RPBE ΔSCF on r2SCAN+rVV10 geometries run on pristine iridium (111) substrate, surface Ir atom (bonded to 9 Ir, and to C of the adsorbate; 0.2 Å above the adsorbate-free surface's top heavy atom) beside intact adsorbed CoCp(CO)2, θ = 0.98 nm⁻² (remark: its lab check passed, but had no case like this; partly dissociated, with a bond stretched by over 18%; at best metastable, as a reacted form is lower) finished: binding energy E_b of the iridium 4f7/2 level with respect to the Fermi energy after calibration to one experimental line = 60.85 eV, ΔBE(Ir 4f7/2) vs. the substrate peak = 0.04 eV